Simulation summary

pyrite-type FeTe2 (space group Pa-3), (001) surface, 12.4 Å film
functional: r2SCAN+rVV10
surface energy γ: 1.01 J/m2

InSb-IV (space group Cmcm), Ru-for-In substitution (Ru<sub>In</sub>) (site 1 of 2), substituted fraction x = 1/12
functional: PBEsol
average DOS within approximately ±0.4 eV of the Fermi level: 0.473 states/eV per atom

IrRu<sub>2</sub>Ti<sub>4</sub> (space group P-1)
functional: r2SCAN+SOC
average DOS within approximately ±0.4 eV of the Fermi level: 0.601 states/eV per atom

As<sub>2</sub>Cs<sub>2</sub>Ge (space group Ibam), Se-for-As substitution (Se<sub>As</sub>), substituted fraction x = 1/12
functional: PBEsol
energy of substitution: -0.47 eV